Computed values

## YAgSe2 in P-3m1, (11-20) surface, 4.0 Å film
mBEEF results
remark: doubtful: it includes the strain energy of another functional's geometry
surface energy: 0.31 J/m2

## Zr6MoRh in I4/mmm, (100) surface, 11.6 Å film
r2SCAN+D3(BJ)-ATM results
surface energy: 1.87 J/m2

## Zn2HgS3 in P3m1, No. 156, (11-20) facet, 9.7 Å thick film
LDA results
surface energy: 0.57 J/m2

## PtAg2 in P-3m1, (10-11) surface, 11.4 Å film
BLYP results
remark: doubtful: it includes the strain energy of another functional's geometry
surface energy: 0.68 J/m2

## Au2AgCuIn in R3m, (11-20) surface, 4.5 Å film
HSE06 results
remark: doubtful: it includes the strain energy of another functional's geometry
surface energy: 0.74 J/m2

## La3CoBi in I4/mcm, (100) surface, 7.4 Å film
PBEsol results
surface energy: 0.80 J/m2

## TlCdInBr6 in P312, (11-20) surface, 7.0 Å film
r2SCAN results
surface energy: 0.11 J/m2

## AlCuPtZr in F-43m, No. 216, (110) facet, 8.9 Å thick film
PET-OMAD-S (machine-learned potential) results
surface energy: 1.55 J/m2